Calculated properties

1. PdAuZnAl [P4mm]: r2SCAN absorptive part of the interband relative permittivity at 3 eV 10, absorptive part of the interband relative permittivity at 5 eV 4.9
2. NbRhP2 [Pnma]: r2SCAN absorptive part of the interband relative permittivity at 3 eV 16, absorptive part of the interband relative permittivity at 5 eV 14